First-principles data

EV93 gives CaClI (C2/m, No. 12) (remark: doubtful) a hole effective mass m_h* harmonically averaged over directions of 1.407 mₑ.